{"formula": "amorphous-phase Ga2O3", "case": "O atom (bonded to 3 Ga; to 4 Ga without the defect; 2.47 Å from the defect) at interstitial H (charge -1; as H on metal; nearest metals Ga at 1.7 Å, Ga at 1.8 Å, Ga at 2.6 Å, Ga at 3.2 Å and Ga at 3.4 Å)", "xc": "r²SCAN", "remark": "not checked against measurements; a learned potential made the glass; usually not the lowest form at this charge; without the cell's charged background, about 0.2 eV higher per unit of positive charge; with the core hole its sign may differ", "initial-state ΔBE(O 1s) vs. the O mean in the defect-free film [eV]": -0.79, "initial-state O 1s core-level shift (CLS) from the same atom's binding energy in the pristine structure [eV]": -0.39}
{"formula": "amorphous phase of In-Ga-Zn-O with 3:1:2 cation stoichiometry", "case": "O atom (bonded to 2 In and 2 Zn; 2.83 Å from the defect) at interstitial H (charge +1; as a hydroxyl; nearest metals Zn at 2.3 Å, Zn at 2.5 Å, Zn at 2.5 Å, In at 2.6 Å and In at 2.7 Å)", "xc": "r²SCAN", "remark": "not checked against measurements; a learned potential made the glass; without the cell's charged background, about 0.2 eV higher per unit of positive charge; with the core hole its sign may differ", "initial-state ΔBE(O 1s) vs. the O mean in the defect-free film [eV]": 0.04, "initial-state O 1s core-level shift (CLS) from the same atom's binding energy in the pristine structure [eV]": -0.06}
{"formula": "amorphous InGaZnO4 generated with a cooling rate of 3 K/ps", "case": "O atom (bonded to 1 In, 1 Ga and 2 Zn; 2.75 Å from the defect) at interstitial H (charge +1; as a hydroxyl; nearest metals Ga at 2.3 Å, Ga at 2.7 Å, In at 2.8 Å, Zn at 2.9 Å and In at 3.0 Å)", "xc": "r²SCAN", "remark": "not checked against measurements; a learned potential made the glass; includes a lasting rearrangement of the glass; without the cell's charged background, about 0.2 eV higher per unit of positive charge; with the core hole its sign may differ", "initial-state ΔBE(O 1s) vs. the O mean in the defect-free film [eV]": -0.13, "initial-state O 1s core-level shift (CLS) from the same atom's binding energy in the pristine structure [eV]": -0.15}
{"formula": "amorphous phase of In-Ga-Zn-O with 4:2:3 cation stoichiometry", "case": "O atom (bonded to 1 In, 1 Ga and 2 Zn; 2.90 Å from the defect) at an O vacancy holding two H (charge 0; as two H on metals; the missing O was bonded to 4 In; nearest metals In at 2.1 Å, In at 2.2 Å, In at 2.6 Å, In at 2.6 Å and In at 3.3 Å)", "xc": "r²SCAN", "remark": "not checked against measurements; a learned potential made the glass; with the core hole its sign may differ", "initial-state ΔBE(O 1s) vs. the O mean in the defect-free film [eV]": -0.04, "initial-state O 1s core-level shift (CLS) from the same atom's binding energy in the pristine structure [eV]": 0.12}
{"formula": "a-GaZnO (Ga:Zn = 1:2)", "case": "O atom (bonded to 2 Ga and 2 Zn; 3.03 Å from the defect) at an O vacancy holding one H (charge -1; as H on metal; the missing O was bonded to 2 Ga and 1 Zn; nearest metals Ga at 1.6 Å, Ga at 1.7 Å, Zn at 2.1 Å, Zn at 2.6 Å and Zn at 3.5 Å)", "xc": "r²SCAN", "remark": "not checked against measurements; a learned potential made the glass; metals trap two of the electrons, and in HSE06 such forms are almost never as stable as charge +1; without the cell's charged background, about 0.2 eV higher per unit of positive charge; with the core hole its sign may differ", "initial-state ΔBE(O 1s) vs. the O mean in the defect-free film [eV]": 0.35, "initial-state O 1s core-level shift (CLS) from the same atom's binding energy in the pristine structure [eV]": 0.10}
{"formula": "a-InGaO (In:Ga = 1:5)", "case": "O atom (bonded to 4 Ga; to 3 Ga without the defect; 3.50 Å from the defect) at an O vacancy holding one H (charge -1; as H on metal; the missing O was bonded to 3 Ga; nearest metals Ga at 1.6 Å, In at 1.8 Å, Ga at 2.1 Å, Ga at 3.1 Å and Ga at 3.4 Å)", "xc": "r²SCAN", "remark": "not checked against measurements; a learned potential made the glass; metals trap two of the electrons, and in HSE06 such forms are almost never as stable as charge +1; without the cell's charged background, about 0.2 eV higher per unit of positive charge; with the core hole its sign may differ", "initial-state ΔBE(O 1s) vs. the O mean in the defect-free film [eV]": 0.35, "initial-state O 1s core-level shift (CLS) from the same atom's binding energy in the pristine structure [eV]": 0.01}
{"formula": "amorphous phase of In-Ga-Zn-O with 1:3:6 cation stoichiometry", "case": "O atom (bonded to 2 Ga and 1 Zn; 3.93 Å from the defect) at an O vacancy holding one H (charge +1; as H on metal; the missing O was bonded to 1 Ga and 3 Zn; nearest metals Ga at 1.7 Å, Zn at 2.1 Å, Zn at 2.4 Å, Zn at 2.8 Å and Zn at 3.3 Å)", "xc": "r²SCAN", "remark": "not checked against measurements; a learned potential made the glass; without the cell's charged background, about 0.2 eV higher per unit of positive charge; with the core hole its sign may differ", "initial-state ΔBE(O 1s) vs. the O mean in the defect-free film [eV]": -0.29, "initial-state O 1s core-level shift (CLS) from the same atom's binding energy in the pristine structure [eV]": -0.02}
{"formula": "amorphous In-Ga-Zn oxide (In:Ga:Zn = 3:1:1)", "case": "O atom (bonded to 3 In and 1 Zn; 3.16 Å from the defect) at an O vacancy (charge +2; the missing O was bonded to 2 In and 1 Zn; nearest metals In at 2.6 Å, In at 2.6 Å, Zn at 2.9 Å, Ga at 3.1 Å and In at 3.5 Å)", "xc": "r²SCAN", "remark": "not checked against measurements; a learned potential made the glass; includes a lasting rearrangement of the glass; without the cell's charged background, about 0.2 eV higher per unit of positive charge; with the core hole its sign may differ", "initial-state ΔBE(O 1s) vs. the O mean in the defect-free film [eV]": 0.34, "initial-state O 1s core-level shift (CLS) from the same atom's binding energy in the pristine structure [eV]": -0.03}
{"formula": "a-InGaO (In:Ga = 3:1)", "case": "O atom (bonded to 2 In and 1 Ga; 2.86 Å from the defect) at an O vacancy (charge +2; the missing O was bonded to 1 In and 2 Ga; nearest metals Ga at 2.1 Å, In at 2.3 Å, Ga at 2.8 Å, In at 3.4 Å and Ga at 3.4 Å)", "xc": "r²SCAN", "remark": "not checked against measurements; a learned potential made the glass; includes a lasting rearrangement of the glass; without the cell's charged background, about 0.2 eV higher per unit of positive charge; with the core hole its sign may differ", "initial-state ΔBE(O 1s) vs. the O mean in the defect-free film [eV]": -0.02, "initial-state O 1s core-level shift (CLS) from the same atom's binding energy in the pristine structure [eV]": 0.24}
{"formula": "amorphous phase of In-Ga-Zn-O with 2:2:1 cation stoichiometry", "case": "O atom (bonded to 3 In and 1 Zn; 3.80 Å from the defect) at interstitial H (charge -1; as H on metal; nearest metals Zn at 1.9 Å, In at 1.9 Å, In at 2.1 Å, In at 3.2 Å and In at 3.3 Å)", "xc": "r²SCAN", "remark": "not checked against measurements; a learned potential made the glass; usually not the lowest form at this charge; without the cell's charged background, about 0.2 eV higher per unit of positive charge; with the core hole its sign may differ", "initial-state ΔBE(O 1s) vs. the O mean in the defect-free film [eV]": -0.04, "initial-state O 1s core-level shift (CLS) from the same atom's binding energy in the pristine structure [eV]": 0.10}
{"formula": "amorphous phase of In-Ga-Zn-O with 4:1:1 cation stoichiometry", "case": "O atom (neighbours Ga at 1.97 Å (which has 5 O), Zn at 2.12 Å (5 O), In at 2.19 Å (5 O), In at 2.23 Å (6 O)), defect-free, quenched sample 4", "xc": "r²SCAN", "remark": "not checked against measurements; a learned potential made the glass", "initial-state ΔBE(O 1s) vs. the O mean in the defect-free film [eV]": 0.17}
{"formula": "a-GaZnO (Ga:Zn = 5:1)", "case": "O atom (bonded to 2 Ga and 1 Zn; 2.64 Å from the defect) at interstitial H (charge -1; as H on metal; nearest metals Zn at 1.7 Å, Ga at 1.7 Å, Zn at 3.1 Å, Ga at 3.2 Å and Zn at 3.2 Å)", "xc": "r²SCAN", "remark": "not checked against measurements; a learned potential made the glass; usually not the lowest form at this charge; includes a lasting rearrangement of the glass; without the cell's charged background, about 0.2 eV higher per unit of positive charge; with the core hole its sign may differ", "initial-state ΔBE(O 1s) vs. the O mean in the defect-free film [eV]": -0.07, "initial-state O 1s core-level shift (CLS) from the same atom's binding energy in the pristine structure [eV]": 0.00}
{"formula": "amorphous phase of In-Ga-Zn-O with 1:2:1 cation stoichiometry", "case": "O atom (bonded to 1 In, 2 Ga and 1 Zn; 2.86 Å from the defect) at interstitial H (charge -1; as a hydroxyl; nearest metals Ga at 2.5 Å, Ga at 2.6 Å, Zn at 2.6 Å, In at 2.8 Å and Ga at 2.8 Å)", "xc": "r²SCAN", "remark": "not checked against measurements; a learned potential made the glass; it may ionize in a larger cell; metals trap two of the electrons, and in HSE06 such forms are almost never as stable as charge +1; without the cell's charged background, about 0.2 eV higher per unit of positive charge; with the core hole its sign may differ", "initial-state ΔBE(O 1s) vs. the O mean in the defect-free film [eV]": 0.35, "initial-state O 1s core-level shift (CLS) from the same atom's binding energy in the pristine structure [eV]": 0.01}
{"formula": "amorphous phase of In-Ga-Zn-O with 1:4:1 cation stoichiometry", "case": "O atom (bonded to 4 Ga; 2.50 Å from the defect) at interstitial H (charge +1; as a hydroxyl; nearest metals Ga at 2.4 Å, Ga at 2.6 Å, In at 2.6 Å, Ga at 2.8 Å and Ga at 2.9 Å)", "xc": "r²SCAN", "remark": "not checked against measurements; a learned potential made the glass; includes a lasting rearrangement of the glass; without the cell's charged background, about 0.2 eV higher per unit of positive charge; with the core hole its sign may differ", "initial-state ΔBE(O 1s) vs. the O mean in the defect-free film [eV]": 0.38, "initial-state O 1s core-level shift (CLS) from the same atom's binding energy in the pristine structure [eV]": -0.16}
{"formula": "a-InZnO (In:Zn = 5:1)", "case": "O atom (bonded to 2 In and 2 Zn; 3.03 Å from the defect) at an O vacancy (charge +2; the missing O was bonded to 4 In; nearest metals In at 2.3 Å, In at 2.5 Å, In at 2.6 Å, In at 2.7 Å and Zn at 3.2 Å)", "xc": "r²SCAN", "remark": "not checked against measurements; a learned potential made the glass; without the cell's charged background, about 0.2 eV higher per unit of positive charge; with the core hole its sign may differ", "initial-state ΔBE(O 1s) vs. the O mean in the defect-free film [eV]": 0.43, "initial-state O 1s core-level shift (CLS) from the same atom's binding energy in the pristine structure [eV]": 0.10}
{"formula": "amorphous phase of In-Ga-Zn-O with 5:1:6 cation stoichiometry", "case": "O atom (bonded to 2 In and 2 Zn; 2.73 Å from the defect) at an O vacancy holding one H (charge -1; as H on metal; the missing O was bonded to 2 In and 2 Zn; nearest metals Zn at 1.8 Å, In at 2.0 Å, Zn at 2.3 Å, In at 2.7 Å and In at 3.7 Å)", "xc": "r²SCAN", "remark": "not checked against measurements; a learned potential made the glass; it may ionize in a larger cell; metals trap two of the electrons, and in HSE06 such forms are almost never as stable as charge +1; without the cell's charged background, about 0.2 eV higher per unit of positive charge; with the core hole its sign may differ", "initial-state ΔBE(O 1s) vs. the O mean in the defect-free film [eV]": 0.32, "initial-state O 1s core-level shift (CLS) from the same atom's binding energy in the pristine structure [eV]": 0.27}